[HSE06] Cu3HgCo4S8 in R-3m (remark: doubtful: it includes the strain energy of another functional's geometry): formation energy referenced to the R-3m phases of HgCoS2 and CuCoS2 = 29.30 meV/atom